Calculated properties

Nb4MoGe3 in I4/mcm, tetragonal
functional: r²SCAN
formation energy: -0.49 eV atom⁻¹

C12H13NO3S in P21
functional: r2SCAN+rVV10
energy above hull (E_hull): 178 meV/atom
cohesive energy: 4.89 eV atom⁻¹
volumetric mass density: 1.42 g/cm3

BaAg2SiSe2S2 in C2, monoclinic
functional: r2SCAN+rVV10
Ag 4d electron count per atom (filled states): 9.8
VBM-referenced center of mass of the occupied Ag 4d partial DOS: -4.27 eV
Ba 5p electron count per atom (filled states): 6.0
VBM-referenced center of mass of the occupied Ba 5p partial DOS: -13.60 eV
Si 3p electron count per atom (filled states): 2.2
Se 4p electron count per atom (filled states): 4.9

Pt5Ga2Al in Pbam
functional: r²SCAN
ε″ (interband, 3 eV): 13
ε″ (interband, 5 eV): 7.6

KRhNpSe3 in P21/m
functional: r2SCAN+rVV10
calculated bandgap: 0.00 eV

LiGaCr4O8 in F-43m, cubic
functional: r2SCAN+U
density of states effective mass for electrons: 1.4 m₀
N_C (300 K): 4.1e+19 cm^-3
gap to the next-higher conduction band in the same spin channel: 0.03 eV
hole effective mass m_h*: 3.7 m₀
DOS effective mass m*_DOS (holes): 3.9 m₀
N_V (300 K): 1.9e+20 cm^-3

indium beta-alumina (InAl11O17)
functional: r²SCAN
indium electric field gradient (V_zz): -4.66 ×10²¹ V/m²
asymmetry parameter of the electric field gradient at In: 0.00
magnitude of C_Q(In): 86.9 MHz
position of the highest-frequency peak in the indium NQR spectrum: 14.5 MHz

MnSiF6 in P21/c, monoclinic
functional: r2SCAN+U
formation energy: -3.28 eV atom⁻¹

C7H7ClN2O3 in C2/c, monoclinic
functional: r2SCAN+rVV10 shifted to the HSE06 gap
n(0): 1.80
high-frequency dielectric constant: 3.22
optical constant n at 589 nm: 1.86
birefringence in the long-wavelength limit: 0.396
birefringence at 589 nm: 0.450
Abbe number V_d: 14

LaAl3Ge in I4mm, tetragonal
functional: r²SCAN
remark: metallic, and in good metals electrons carry most of the heat
electronic part of the thermal conductivity at room temperature derived from the electrical resistivity via the W–F law: 33 W/m·K
B/G: 2.62
speed of sound (longitudinal): 4.91 km/s
shear-wave speed c_s: 2.47 km/s
Debye-averaged speed of sound: 2.77 km/s
θ_D: 300 K
lower limit of lattice thermal conductivity: 0.73 W/m·K

Sr2NpO4 in Pbam, 237Np Mössbauer spectrum
functional: r²SCAN
Np Mössbauer isomer shift with respect to NpAl2: -7 mm/s

Mn22NiC6 in Fm-3m, cubic
functional: r²SCAN
average Mn Bader charge: 0.44 e
average Ni Bader charge: -0.51 e
average C Bader charge: -1.51 e